DFT results

lone rhodium adatom on suspended monolayer 1H-MoSe2 with one oxygen dopant replacing an Se atom of the upper face, at the transition state for passing through by r2SCAN+rVV10 → nearest-neighbor Rh–Mo distance 2.44 Å, structural deformation energy of the sheet 4.94 eV